formula, method, remark, 0 K thermochemical threshold energy [eV]
electron-impact dissociative attachment of InCl2(OSiH3) gas forming InCl(OSiH3) and Cl⁻, PBE0-D3(BJ)//ωB97X-D3(BJ), not checked against measurements, 0.09